Simulation summary

The (11-20) surface of Sc2AsTe (space group P63/mmc) (7.8 Å film) was studied in DFT (r2SCAN), where its surface energy σ equals 1.09 J/m2.

Within r²SCAN+SOC, cubic TiPtCuAl (110) (space group F$\bar{4}$3m) (10.8-Å-thick slab) is found to have a surface energy σ of 1.83 J/m2.

orthorhombic WCrO$_{4}$ (010) (space group Cmmm) (6.7-Å-thick slab) was studied in SevenNet-l3i5 (machine-learned potential) (remark: not the ground state), where its surface energy σ equals 0.67 J/m2.

Within hybrid DFT (HSE06), trigonal Fe$_{7}$GaAl$_{4}$ (10$\bar{1}$0) (space group P$\bar{3}$m1) (7.0-Å-thick slab) (remark: doubtful: it includes the strain energy of another functional's geometry) is found to have a surface energy σ of 1.90 J/m2.

Within optB88-vdW, the (001) surface of Rb2MoO2S2 (space group C2/c) (8.4 Å film) (remark: doubtful: it includes the strain energy of another functional's geometry) is found to have a surface energy σ of 0.27 J/m2.

Within DFT (r2SCAN), the (100) surface of Zr2PdSi2 (space group Immm) (3.8 Å film) is found to have a surface energy σ of 2.18 J/m2.

rhombohedral ScPt$_{4}$Al$_{3}$ (11$\bar{2}$0) (space group R$\bar{3}$m) (10.7-Å-thick slab) was studied in MACE-MPA-0 (machine-learned potential), where its surface energy σ equals 1.24 J/m2.

hexagonal Mg$_{4}$In$_{3}$ (0001) (space group P6$_{3}$/m) (5.3-Å-thick slab) was studied in DFT (r2SCAN), where its surface energy σ equals 0.50 J/m2.

orthorhombic Ti$_{4}$FeNi (100) (space group Cmmm) (8.4-Å-thick slab) was studied in r²SCAN+rVV10, where its surface energy σ equals 2.28 J/m2.

The (100) surface of Co3Ga2Ge2 (space group Immm) (9.7 Å film) was studied in DFT (PBEsol), where its surface energy σ equals 1.38 J/m2.

Within DFT (r2SCAN), tetragonal SrRuIrSi$_{2}$ (100) (space group I$\bar{4}$m2) (10.4-Å-thick slab) is found to have a surface energy σ of 1.89 J/m2.

Within BEEF-vdW, orthorhombic HfCoSi$_{3}$ (100) (space group Cmmm) (7.6-Å-thick slab) (remark: doubtful: it includes the strain energy of another functional's geometry) is found to have a surface energy σ of 1.89 J/m2.

The (0001) surface of TaW2Mo2 (space group R-3m) (9.1 Å film) was studied in PET-OMAD-S (machine-learned potential), where its surface energy σ equals 3.13 J/m2.

Within vdW-DF2, tetragonal La$_{4}$PdZn (101) (space group P4/mcc) (9.3-Å-thick slab) (remark: doubtful: it includes the strain energy of another functional's geometry) is found to have a surface energy σ of 0.58 J/m2.

Within SevenNet-l3i5 (machine-learned potential), orthorhombic RbCuO$_{2}$ (100) (space group Cmcm) (12.1-Å-thick slab) is found to have a surface energy σ of 0.21 J/m2.

Within DFT (PBEsol), monoclinic La$_{2}$PtGa (010) (space group P2$_{1}$/m) (6.5-Å-thick slab) is found to have a surface energy σ of 1.02 J/m2.